Computed values

1. Na5YbNbP4 (Cc): r²SCAN occupation n_5d per Yb atom 1.7, occupation n_4f per Yb atom 13.8, DOS-weighted average of E − E_VBM over occupied Yb 4f states -0.08 eV, occupation n_4d per Nb atom 4.2, occupation n_3p per P atom 4.2, DOS-weighted average of E − E_VBM over occupied P 3p states -2.67 eV
2. V5MnRu4 (P4/mmm): r²SCAN occupation n_3d per V atom 3.8, occupied V 3d band center relative to the Fermi level -2.59 eV, occupation n_3d per Mn atom 5.8, occupied Mn 3d band center relative to the Fermi level -2.65 eV, occupation n_4d per Ru atom 7.3, occupied Ru 4d band center relative to the Fermi level -3.54 eV
3. Ag2TiGeO5 (Cmc2_1): r²SCAN occupation n_4p per Ge atom 0.9, DOS-weighted average of E − E_VBM over occupied Ge 4p states -5.39 eV, occupation n_2p per O atom 5.0, DOS-weighted average of E − E_VBM over occupied O 2p states -3.40 eV
4. TlPbNpCl6 (P-31c): r²SCAN+U occupation n_6s per Tl atom 2.0, DOS-weighted average of E − E_VBM over occupied Tl 6s states -4.27 eV, occupation n_6p per Tl atom 0.6, occupation n_6s per Pb atom 2.0, DOS-weighted average of E − E_VBM over occupied Pb 6s states -7.22 eV, occupation n_6p per Pb atom 1.2
5. GaAl2P3 (Cc): r²SCAN occupation n_4s per Ga atom 1.0, DOS-weighted average of E − E_VBM over occupied Ga 4s states -6.89 eV, occupation n_4p per Ga atom 1.9, occupation n_3p per Al atom 1.7, occupation n_3p per P atom 3.9, DOS-weighted average of E − E_VBM over occupied P 3p states -2.61 eV
6. Ca2Zn4In3Ga (P-4m2): r²SCAN occupation n_4s per Ga atom 1.4, occupied Ga 4s band center relative to the Fermi level -6.05 eV, occupation n_4p per Ga atom 2.8, occupied Ga 4p band center relative to the Fermi level -2.86 eV
7. TmOs2Si2 (I4/mmm): r²SCAN occupation n_5d per Tm atom 2.0, occupied Tm 5d band center relative to the Fermi level -3.02 eV, occupation n_5d per Os atom 7.3, occupied Os 5d band center relative to the Fermi level -2.73 eV, occupation n_3p per Si atom 2.8, occupied Si 3p band center relative to the Fermi level -4.10 eV
8. Ag2CoPdF6 (P-1): r²SCAN+U occupation n_4d per Ag atom 9.9, DOS-weighted average of E − E_VBM over occupied Ag 4d states -1.32 eV, occupation n_3d per Co atom 7.1, DOS-weighted average of E − E_VBM over occupied Co 3d states -2.50 eV, occupation n_4d per Pd atom 8.4, DOS-weighted average of E − E_VBM over occupied Pd 4d states -2.07 eV
9. HfTi2NbN4 (P2/m): r²SCAN occupation n_5d per Hf atom 2.3, occupied Hf 5d band center relative to the Fermi level -5.05 eV, occupation n_3d per Ti atom 2.5, occupied Ti 3d band center relative to the Fermi level -4.00 eV, occupation n_4d per Nb atom 3.5, occupied Nb 4d band center relative to the Fermi level -4.09 eV
10. Ag2PdSnF8 (P-1): r²SCAN occupation n_4d per Ag atom 9.9, DOS-weighted average of E − E_VBM over occupied Ag 4d states -1.05 eV, occupation n_4d per Pd atom 8.5, DOS-weighted average of E − E_VBM over occupied Pd 4d states -1.45 eV, occupation n_5s per Sn atom 0.5, DOS-weighted average of E − E_VBM over occupied Sn 5s states -8.61 eV
11. C14H10Au2CuN6 (P2_1/c): r²SCAN+rVV10 occupation n_3d per Cu atom 9.3, DOS-weighted average of E − E_VBM over occupied Cu 3d states -1.90 eV, occupation n_5d per Au atom 9.5, DOS-weighted average of E − E_VBM over occupied Au 5d states -2.46 eV, occupation n_2p per C atom 2.8, DOS-weighted average of E − E_VBM over occupied C 2p states -4.59 eV
12. C13H14N6O3 (P-1): r²SCAN+rVV10 occupation n_2p per N atom 3.0, DOS-weighted average of E − E_VBM over occupied N 2p states -4.93 eV
13. Cs2SeOF4 (Cmcm): r²SCAN occupation n_5p per Cs atom 6.0, DOS-weighted average of E − E_VBM over occupied Cs 5p states -5.44 eV, occupation n_4p per Se atom 2.0, DOS-weighted average of E − E_VBM over occupied Se 4p states -4.51 eV, occupation n_2p per O atom 4.8, DOS-weighted average of E − E_VBM over occupied O 2p states -1.49 eV
14. Ba(ClO4)2·3H2O (P6_3/m): r²SCAN occupation n_5p per Ba atom 6.0, DOS-weighted average of E − E_VBM over occupied Ba 5p states -9.81 eV, occupation n_1s per H atom 0.3, DOS-weighted average of E − E_VBM over occupied H 1s states -6.27 eV, occupation n_3p per Cl atom 1.4, DOS-weighted average of E − E_VBM over occupied Cl 3p states -7.12 eV
15. CsRb2PaCl8 (P2/m): r²SCAN+rVV10 occupation n_5p per Cs atom 6.0, DOS-weighted average of E − E_VBM over occupied Cs 5p states -6.81 eV, occupation n_4p per Rb atom 6.0, DOS-weighted average of E − E_VBM over occupied Rb 4p states -9.67 eV, occupation n_6d per Pa atom 2.5, occupation n_5f per Pa atom 1.6
16. C2H3F2NO (P2_1/c): r²SCAN+rVV10 occupation n_2p per N atom 4.1, DOS-weighted average of E − E_VBM over occupied N 2p states -4.78 eV, occupation n_2p per F atom 5.2, DOS-weighted average of E − E_VBM over occupied F 2p states -4.84 eV
17. Y4C2Te (R-3m): r²SCAN+rVV10 occupation n_4d per Y atom 1.9, occupation n_2p per C atom 3.4, occupied C 2p band center relative to the Fermi level -1.95 eV, occupation n_5s per Te atom 1.6, occupied Te 5s band center relative to the Fermi level -11.75 eV, occupation n_5p per Te atom 4.5
18. CaInGaF6 (P312): r²SCAN occupation n_4p per Ga atom 0.6, DOS-weighted average of E − E_VBM over occupied Ga 4p states -5.29 eV, occupation n_2p per F atom 5.6, DOS-weighted average of E − E_VBM over occupied F 2p states -3.96 eV
19. CaFe2O4-type BaGd2O4: r²SCAN occupation n_2p per O atom 5.0, DOS-weighted average of E − E_VBM over occupied O 2p states -1.40 eV
20. La4AgIn3 (P4/mmm): r²SCAN occupation n_5d per La atom 2.2, occupied La 5d band center relative to the Fermi level -1.67 eV, occupation n_4f per La atom 0.1, occupied La 4f band center relative to the Fermi level -1.06 eV, occupation n_4d per Ag atom 9.7, occupied Ag 4d band center relative to the Fermi level -5.00 eV
21. DyAg(C2O4)(SO4)·H2O (C2/m): r²SCAN+rVV10 occupation n_2p per C atom 1.9, DOS-weighted average of E − E_VBM over occupied C 2p states -7.21 eV, occupation n_3p per S atom 1.2, DOS-weighted average of E − E_VBM over occupied S 3p states -6.90 eV, occupation n_2p per O atom 4.8, DOS-weighted average of E − E_VBM over occupied O 2p states -3.99 eV
22. PrMnGe (P4/nmm): r²SCAN occupation n_4p per Ge atom 3.4, occupied Ge 4p band center relative to the Fermi level -2.51 eV
23. Hf3RuCu2 (P4/mmm): r²SCAN occupation n_5d per Hf atom 3.1, occupied Hf 5d band center relative to the Fermi level -2.54 eV, occupation n_4d per Ru atom 7.4, occupied Ru 4d band center relative to the Fermi level -2.96 eV, occupation n_3d per Cu atom 9.6, occupied Cu 3d band center relative to the Fermi level -3.54 eV
24. K3Bi3ZrS8 (R-3m): r²SCAN+rVV10 occupation n_3p per S atom 4.8, DOS-weighted average of E − E_VBM over occupied S 3p states -1.90 eV